Simulation summary

monoclinic AuCuSnTe3 in P21/m, No. 11 was studied in HSE06 (remark: doubtful: it includes the strain energy of another functional's geometry), where its formation energy equals -0.1 eV/atom.
cubic CrRh2Sn in Fm-3m, No. 225 was studied in vdW-DF-cx, where its net magnetization equals 1.0 μB/atom.
orthorhombic Pd3Au in Cmmm, No. 65 was studied in LDA, where its mean density of states in a window of roughly ±0.2 eV centred on EF equals 1.487 states/eV per atom and its ⟨vF⟩ equals 2.770 10⁵ m/s.
Within PBEsol+DMFT, orthorhombic Fe5Ge2 in Ibam, No. 72 ((001) biaxial strain, ε = -2%) is found to have a computed band gap Eg of 0.0 eV.
orthorhombic Zr3Co3Zn2Hg in Amm2, No. 38 (-4.5% (001) biaxial strain, out-of-plane dimension fixed) was studied in HSE06, where its mean density of states in a window of roughly ±0.4 eV centred on EF equals 0.379 states/eV per atom, its spin polarization near EF equals 8.54 % and its maximum local spin moment equals 1.676 Bohr magnetons.
When UNiGa (P-62m) is measured, the saturation moment per atom is 0.433 μB (single crystal, along c). Within PBEsol+SOC, hexagonal UNiGa in P-62m, No. 189 is found to have a net magnetization of 0.5 μB/atom.
tetragonal Al4SnSiSe2 in I-4, No. 82 was studied in mBJ, where its computed minimum vertical band gap equals 1.710 eV.
cubic Rb2NaNF6 in Fm-3m, No. 225 (same cell size and shape as Cs2NaNF6) was studied in PBEsol, where its computed minimum vertical band gap equals 2.933 eV.
Within MACE-MPA-0 (machine-learned potential), tetragonal MnFe3In4 in P4/mmm, No. 123 is found to have a C44 of 62.08 GPa, a νH of 0.344, a longitudinal wave velocity of the polycrystalline aggregate of 3.966 km s⁻¹, a transverse elastic wave velocity in the polycrystal of 1.934 km s⁻¹ and a Debye temperature ΘD from the average sound velocity of 252.5 K.
Within MACE-MPA-0 (machine-learned potential), monoclinic Ga2AlN3 in Cm, No. 8 (ordered Cm structure with 44% unlike-atom pairs) is found to have a formation energy of -0.8 eV/atom.
orthorhombic Mg2AgH5 in Cmcm, No. 63 was studied in optB88-vdW (remark: doubtful: it includes the strain energy of another functional's geometry), where its formation energy equals -0.1 eV/atom.
orthorhombic GdY3Cu2O8 in Amm2, No. 38 was studied in CHGNet 0.3.0 (machine-learned potential), where its cell volume per atom equals 13 A^3/atom.
Within PET-OMat-S (machine-learned potential), orthorhombic CsNpAgS3 in Cmcm, No. 63 ((001) biaxial strain, ε = +3.6%) is found to have a strain-induced change in total energy of 13.65 meV atom⁻¹ and an average in-plane stress (tensile positive) of 2.026 GPa.
tetragonal Rb2AgHoF6 in P4/mmm, No. 123 was studied in r2SCAN (remark: doubtful: it includes the strain energy of another functional's geometry), where its configurational energy (I4/m ordering taken as zero) equals 57.89 meV atom⁻¹.
Within MACE-MPA-0 (machine-learned potential), orthorhombic CsMg3CdP3 in Pmm2, No. 25 is found to have an incompressibility of 28 GPa.
trigonal SnMo2S3Se3 in P3m1, No. 156 was studied in r2SCAN+D3(BJ), where its mean density of states in a window of roughly ±0.2 eV centred on EF equals 0.134 states/eV per atom.
Within HISS, SrNiSn2Ge in I4mm is found to have a C33 of 122.8 GPa, a C44 of 40.92 GPa, a νH of 0.267, a longitudinal wave velocity of the polycrystalline aggregate of 4.299 km s⁻¹, a transverse elastic wave velocity in the polycrystal of 2.422 km s⁻¹ and a Debye temperature ΘD from the average sound velocity of 285.7 K.
cubic W3Pt in Pm-3n, No. 223 (same cell size and shape as Cr3Pt) was studied in LDA, where its computed band gap Eg equals 0.0 eV.
Within r2SCAN, MgPbS2 in Pmc21 is found to have a me* of 0.64 m_0.
Within TM, monoclinic HfAl2F8 in C2/m, No. 12 ((010) biaxial strain, ε = -2%) is found to have a harmonic average of the effective mass of holes over crystal directions of 1.985 m_0.
trigonal Ti6Al2O in P-3m1, No. 164 (under 3 GPa) was studied in MACE-MPA-0 (machine-learned potential), where its cell volume per atom equals 15 A^3/atom.
trigonal CsGeO6Br in P312, No. 149 was studied in MACE-MPA-0 (machine-learned potential), where its incompressibility equals 45 GPa.
hexagonal Ti5Al4 in P63/mcm, No. 193 was studied in r2SCAN, where its mean density of states in a window of roughly ±0.4 eV centred on EF equals 0.777 states/eV per atom.
monoclinic LaAlTa2O8 in P2, No. 3 was studied in PBEsol (remark: doubtful), where its me* equals 3.10 m_0.
Within r2SCAN, orthorhombic BaCaTi2O6 in Amm2, No. 38 ((010) biaxial strain, ε = -3%) is found to have a harmonic average of the effective mass of holes over crystal directions of 1.216 m_0, a strain-induced change in total energy of 26.15 meV atom⁻¹ and an average in-plane stress (tensile positive) of -11.87 GPa.
Within PET-OMAD-S (machine-learned potential), BaRhIrSn2 in I-4m2 is found to have an arithmetic mean of the Voigt and Reuss shear moduli of 35.05 GPa, an E_VRH of 91.17 GPa, a C11 of 130.1 GPa, a C12 of 57.17 GPa, a C13 of 57.10 GPa and a C33 of 92.79 GPa.
orthorhombic MgY2O4 in Cmce, No. 64 was studied in LAK, where its computed band gap Eg equals 4.7 eV.
Within r2SCAN, monoclinic Al3S4 in C2/m, No. 12 is found to have a mean density of states in a window of roughly ±0.2 eV centred on EF of 0.159 states/eV per atom.
Within r2SCAN, trigonal Eu2H3Cl in P-3m1, No. 164 is found to have a maximum local spin moment of 6.747 Bohr magnetons.
tetragonal NbMnPd6 in P4/mmm, No. 123 (under 10 GPa) was studied in PBEsol+SOC, where its mean density of states in a window of roughly ±0.2 eV centred on EF equals 0.333 states/eV per atom, its maximum local spin moment equals 3.881 Bohr magnetons and its maximum magnitude of the site-projected orbital moment equals 0.013 Bohr magnetons.
Pd2PSb2Cl in P21 was studied in PBEsol, where its formation energy equals -0.4 eV/atom.
Ag5HF4 in R-3m was studied in PET-MAD-S 1.6 (machine-learned potential) (remark: without LO-TO splitting), where its ω_max(Γ) equals 473 cm^-1.